DFT results

[DFT (r2SCAN)] Cd4Sb2O9 (P-3c1): mass per unit volume = 7.09 g/cm3, decomposition energy ΔE_d (compound minus competing phases) = 28 meV atom⁻¹, cohesive energy per atom = 3.77 eV per atom
[r2SCAN+rVV10] Ni2InSb3 (P2): net magnetization = 0.00 μB per atom
[DFT (r2SCAN)] ZnTi2Te4 (C2/m): heat of formation = -0.68 eV per atom
[DFT (r2SCAN)] calcium fluoride (CaF2) (P4/nmm): net magnetization = 0.00 μB per atom
[r2SCAN+DMFT at 600 K with a fixed double counting, paramagnetic] Li8Fe7CoAs8 (P-4m2), double counting: fixed, bands: r2scan, kelvin: 600: DMFT spectral gap in the paramagnetic state = 0.0 eV, largest screened local moment along one axis from paramagnetic DMFT = 1.00 μB, largest DMFT instantaneous local moment m_inst along the spin quantisation axis = 2.09 μB
[r2SCAN+Gutzwiller] Nb4VN6 (P6_322): mass enhancement in the Gutzwiller approximation = 1.12, RMS local magnetic moment along one axis on the most magnetic site (Gutzwiller approximation) = 1.67 μB
[DFT (r2SCAN)] Ir2O3F (P-1) (remark: the magnetic order is undecided): largest site-resolved magnetic moment = 0.20 μB, net magnetization = 0.00 T, Fermi-level spin polarization magnitude = 0.00 %, lowest energy among non-FM spin configurations, referenced to FM = -4 meV per magnetic atom
[DFT (r2SCAN)] BaZrWN4 (P212121): net magnetization = 0.00 μB per atom